| formula | case | method | remark | transition level above valence band (0/-1) [eV] | transition level below conduction band (0/-1) [eV] |
|---|---|---|---|---|---|
| burpalite (Na2CaZrSi2O7F2) | V(Na), site multiplicity 4, Wyckoff letter e, coordinates 0.11 0.07 0.12 | r2SCAN with HSE06 band edges | further charges may be stable | 2.01 | 4.72 |